With RPBE, we obtain for Hg2Ge2As3P (201) [C2] (remark: relaxed again to a volume 9% larger than its try's) an E_ads(H) from RPBE of 0.04 eV.
With r2SCAN, we obtain for Cu2CdSnTe3S [Cm] a theoretical density of 5.79 g/cc, an energy relative to the most stable decomposition products of 32 meV atom⁻¹ and a cohesive energy per atom of 3.04 eV atom⁻¹.
With r2SCAN, we obtain for Ti6Mn5Al (100) [Immm] an electron work function of 4.19 eV.
Calculations on Pd5Te2 (20-1) [C2/m] with RPBE (remark: on (20−1), next to Pd) yield a dissociative adsorption barrier of gas-phase CH4 (RPBE) of 1.48 eV, a RPBE transition-state energy for CH4 dissociation of 1.48 eV and an E_ads(dissociated CH4, adjacent fragments, RPBE) of 1.15 eV.
Calculations on Ag8Bi7CrF32 [C2/m] with r2SCAN0 (remark: the magnetic order is undecided) yield a maximum magnetic moment on an individual atom of 2.46 μB and a net magnetization of 0.05 T.
With r2SCAN, we obtain for La5PdSe4 [I4/m] an enthalpy of formation of -1.95 eV atom⁻¹.
With r2SCAN, we obtain for the (112) surface of Zr6ZnGa [P4/mmm] a surface energy γ of 1.75 J/m².
With r2SCAN, we obtain for Cu7Ag [Fm-3m] a bulk modulus K of 152 GPa.
With r2SCAN+rVV10, we obtain for Hg2CdSe2S [Cm] an elastic shear modulus of 13 GPa and a Young's modulus of 37 GPa.
With the study of a defect (r2SCAN+rVV10, against HSE06's band edges), we obtain for Ti_In in InAl3Sb4 [P-43m] an E_form (mid-gap Fermi level, growth conditions favoring the defect) of 1.71 eV.
With r2SCAN+rVV10, we obtain for Hg2GeSe4 [I-4] (remark: with most of the surface rearranged) an elongation of the Wulff shape of 1, a degree of flatness of the equilibrium particle shape of 1.24, an area fraction of the dominant facet family in the Wulff shape of 19 %, an area-averaged γ of the equilibrium crystal shape (ECS) of 0.48 J/m², an E_form (5 nm NP) of -0.188 eV atom⁻¹ and a Wulff shape sphericity Ψ of 0.953.
Calculations on BaPt2P3 (10-2) [P2_1/c] with r2SCAN+rVV10 yield a surface energy γ of 1.09 J/m².
With r2SCAN+rVV10, we obtain for KAu2Zn2 [I4/mmm] a net magnetic moment μ of 0.00 μ_B/atom.
Calculations on Sc3Ni2Ga9 [Immm] with r2SCAN+rVV10 yield a V/N of 15.8 Å³/atom.
Calculations on La2Au6Sn [P-3m1] with r2SCAN yield a V/N of 22.7 Å³/atom.
Calculations on Zn2GaO2N [Cmc2_1] with r2SCAN yield a V/N of 11.7 Å³/atom.
With r2SCAN, we obtain for Hf5Se [C2/m] a V/N of 21.0 Å³/atom.
Calculations on M-fergusonite SmNbO4 with r2SCAN+rVV10 yield an enthalpy of formation of -3.49 eV atom⁻¹.
Calculations on Ba2LaNbO6 [C2/m] with HSE06 yield a calculated smallest direct gap of 4.70 eV and a calculated electronic band gap Eg with SOC included of 4.59 eV.
With r2SCAN+rVV10, we obtain for TaRuP [Pnma] a calculated Eg of 0.00 eV.
With r2SCAN, we obtain for the (210) surface of ZrZn [Pm-3m] a surface energy γ of 2.01 J/m².
With r2SCAN, we obtain for Li3BiSiO5 (011) [Pna2_1] (remark: may be polar) a surface energy γ of 0.57 J/m².
With r2SCAN+rVV10, we obtain for Ca8Tm4CuIn4Se20 [P1] (non-spin-polarized) an enthalpy of formation of -1.68 eV atom⁻¹.
With r2SCAN, we obtain for the (31-2) surface of Bi11AsF36 [C2] (remark: perhaps lowered by a distortion) a surface energy γ of 0.39 J/m².
With r2SCAN+rVV10, we obtain for La2ICl5 [Pm] a net magnetic moment μ of 0.00 μ_B/atom.
Calculations on Zr5Sb4 [P6_3/mcm] with r2SCAN yield a net magnetic moment μ of 0.00 μ_B/atom.
With HSE06, we obtain for double perovskite La2MgTiO6 a calculated smallest direct gap of 5.01 eV, a theoretical density of 6.10 g/cc and an energy relative to the most stable decomposition products of -7 meV atom⁻¹.
With RPBE, we obtain for the (114) surface of Ru3Ir5 [I-4m2] (remark: on (114), next to Ir and Ru) a RPBE activation energy for N2* dissociation of 2.26 eV, a dissociative adsorption barrier of gas-phase N2 (RPBE) of 1.89 eV, an E_ads(dissociated N2, adjacent fragments, RPBE) of 0.87 eV and a RPBE transition-state energy for N2 dissociation of 1.886 eV.
With r2SCAN+U, we obtain for Ca3Co2O7 (100) [Cmc2_1] an adsorption energy of CO at a cation site of -0.29 eV.
Calculations on NaMgF3 [Cmcm] with HSE06 yield a calculated smallest direct gap of 9.36 eV.
With a hydrogen-like model (on r2SCAN's band mass), we obtain for Mg_Ga in Ag2Ga2Se3S [C2] (remark: a hydrogen-like estimate) an acceptor CTL w.r.t. VBM of 0.06 eV and a deepest defect level measured from the nearest band edge of 0.06 eV.
With r2SCAN (on a learned potential's structures, which DFT didn't relax again where its forces were small, with any size correction from that potential's own relaxations), we obtain for L12 ScAl3 [Pm-3m] (ion: Al, by: vacancy, directions: 1) a diffusion barrier of aluminum vacancies along the easiest route of 1.03 eV.